Crystal	Symmetry	System	Method	Remark	Result
As2 In6 N3 P1	No. 157	(10-10) slab, 17.3 Å film	r2SCAN+D4	-	density of states within about 0.2 eV of the Fermi energy 0.045 states/eV per atom
ordered LaSe<sub>0.8</sub>S<sub>0.2</sub>	No. 139	(110) slab, 9.0 Å film	mBEEF	doubtful	density of states within about 0.2 eV of the Fermi energy 0.408 states/eV per atom
Al1 In1 Sc1 Y1	No. 216	(110) slab, 12.5 Å film	rev-vdW-DF2	-	density of states within about 0.2 eV of the Fermi energy 0.730 states/eV per atom
La1 Sc2 Y2	No. 127	(101) slab, 11.5 Å film	HSE06	-	density of states within about 0.2 eV of the Fermi energy 0.961 states/eV per atom
Cu2 Ni1 Sc3	No. 65	(010) slab, 6.7 Å film	LDA	-	density of states within about 0.2 eV of the Fermi energy 0.904 states/eV per atom
Ga3 Hf4 V1	No. 140	(101) slab, 11.6 Å film	HSE06	-	density of states within about 0.2 eV of the Fermi energy 0.667 states/eV per atom
Ta2WSi2	P4/mbm	-	r2SCAN+SOC	-	density of states within about 0.2 eV of the Fermi energy 0.484 states/eV per atom
Gd1 Pt1 Si1	No. 109	-	PBEsol+SOC	-	density of states within about 0.2 eV of the Fermi energy 0.643 states/eV per atom; largest local spin magnetic moment μ<sub>spin</sub> 6.754 μ_B; maximum absolute local orbital moment 0.049 μ_B
Co1 Fe4 Ni1 Pd2	No. 99	(110) slab, 9.4 Å film	r2SCAN	-	density of states within about 0.2 eV of the Fermi energy 0.614 states/eV per atom; spin polarisation of the electronic states near the Fermi level -67.25 %; largest local spin magnetic moment μ<sub>spin</sub> 3.372 μ_B
Ru2 Si2 U1	No. 139	(100) slab, 8.2 Å film	LDA	not the ground state	density of states within about 0.2 eV of the Fermi energy 1.856 states/eV per atom; spin polarisation of the electronic states near the Fermi level 58.93 %; largest local spin magnetic moment μ<sub>spin</sub> 1.660 μ_B
V5Mo2	-	(100) film, about 9 Å thick ({332} on the underlying cubic axes), with Ta for the outermost V	PBEsol	-	density of states within about 0.2 eV of the Fermi energy 0.941 states/eV per atom
Nb2 Pd1 S4 Se2	No. 12	2D slab, 1 layer	vdW-DF3-opt2	-	density of states within about 0.2 eV of the Fermi energy 0.178 states/eV per atom
Ge2 Mn1 Zr1	No. 129	(100) slab, 11.2 Å film	r2SCAN+rVV10	-	density of states within about 0.2 eV of the Fermi energy 0.483 states/eV per atom; largest local spin magnetic moment μ<sub>spin</sub> 3.881 μ_B
SiSn	Fmmm	(001) surface, 16.4 Å film, hydrogen-capped	r2SCAN+SOC	-	density of states within about 0.2 eV of the Fermi energy 0.030 states/eV per atom
Ge1 Pd3	No. 62	(010) slab, 7.8 Å film	r2SCAN	-	density of states within about 0.2 eV of the Fermi energy 0.464 states/eV per atom
Mg2Rh3Ge2	R-3m	-	r2SCAN	-	density of states within about 0.2 eV of the Fermi energy 0.444 states/eV per atom
Ti4MoIr5	P4/mmm	-	r2SCAN+SOC	-	density of states within about 0.2 eV of the Fermi energy 0.826 states/eV per atom
TaPd2	Immm	(100) surface, 4.3 Å film	r2SCAN	-	density of states within about 0.2 eV of the Fermi energy 0.849 states/eV per atom
B2 Hf1 Ni2	No. 139	(100) slab, 10.2 Å film	r2SCAN	-	density of states within about 0.2 eV of the Fermi energy 0.722 states/eV per atom
Fe1 N2	No. 58	(010) slab, 6.8 Å film	r2SCAN	-	density of states within about 0.2 eV of the Fermi energy 0.388 states/eV per atom
LaCoC2	Amm2	-	r2SCAN	-	density of states within about 0.2 eV of the Fermi energy 0.332 states/eV per atom; mean Fermi speed 1.929 10⁵ m/s
Al2 Cu1	-	thin (010)-oriented layer, about 8 Å thick ({110} on the underlying cubic axes), with Ni for the outermost Cu	PBEsol	-	density of states within about 0.2 eV of the Fermi energy 0.365 states/eV per atom
Au5BiS4	P-1	(100) surface, 4.0 Å film	r2SCAN+SOC	-	density of states within about 0.2 eV of the Fermi energy 0.401 states/eV per atom
Pd2 Zn2 Zr1	-	thin (100)-oriented layer, about 11 Å thick (on the ordered crystal's own axes), with Pt for the outermost Pd	r2SCAN	-	density of states within about 0.2 eV of the Fermi energy 0.659 states/eV per atom
Pd7 Pt3	No. 12	(100) slab, 6.9 Å film	MS-PBEl	doubtful	density of states within about 0.2 eV of the Fermi energy 1.755 states/eV per atom
C1 In1 Zr3	No. 12	(100) slab, 9.7 Å film	LDA	-	density of states within about 0.2 eV of the Fermi energy 0.855 states/eV per atom
AgCu7	I4/mmm	(100) surface, 9.1 Å film	HSE06	-	density of states within about 0.2 eV of the Fermi energy 0.216 states/eV per atom
OsO2Cl2	I4/mmm	-	HSE06+D3(BJ)	-	density of states within about 0.2 eV of the Fermi energy 0.470 states/eV per atom; spin polarisation of the electronic states near the Fermi level -49.89 %; largest local spin magnetic moment μ<sub>spin</sub> 0.292 μ_B
Ag1 Al1 Ru1 Ti1	No. 119	(100) slab, 3.7 Å film	r2SCAN+rVV10	doubtful	density of states within about 0.2 eV of the Fermi energy 0.475 states/eV per atom
Hf2 O8 Ti1 W1	No. 71	(001) slab, 10.1 Å film	r2SCAN	-	density of states within about 0.2 eV of the Fermi energy 0.254 states/eV per atom
Au4InGa2	R-3m	(10-11) surface, 3.6 Å film	r2SCAN+SOC	-	density of states within about 0.2 eV of the Fermi energy 0.295 states/eV per atom
Ag1 Hf1 In1 Pd1	No. 216	(110) slab, 4.7 Å film	PBEsol	-	density of states within about 0.2 eV of the Fermi energy 0.683 states/eV per atom